compound; case; method; remark; relative energy of substitutional Se, referenced to the most stable Se state there [eV]; energy difference between the substitutional Se–vacancy pair on Rh sites and the most stable state of Se there [eV]
interphase-boundary diffusion of Se along coincidence-matched Rh(111)/Al-terminated α-Al2O3(0001); 3:1 coincidence cell, rotation angle 30°, Al2O3 strained by -2.2% and -2.2%; RPBE; "the same calculation in r2SCAN missed its lab check; an idealized interface; the cell's two interfaces act on each other across the thin layer"; 0.00; 0.30